ScAl₇N₈ (Cm), vanadium incorporated on the Sc sublattice, alloy with an ordered atomic arrangement; r2SCAN; Bader charge of the V atom in charge state +2 2.03 e; Bader charge of the V atom in charge state +1 1.89 e; Bader charge of the V atom in charge state 0 1.67 e; Bader charge of the V atom in charge state -1 1.36 e
gallium antimonide (GaSb), vanadium incorporated on the Ga sublattice; r2SCAN+rVV10; Bader charge of the V atom in charge state 0 1.02 e; Bader charge of the V atom in charge state -1 0.93 e